- ZnCo2Fe (space group P4/mmm, #123): r2SCAN V/N 11.6 Å³ per atom
- AlZnDy (space group P63/mmc, #194): r2SCAN V/N 20.5 Å³ per atom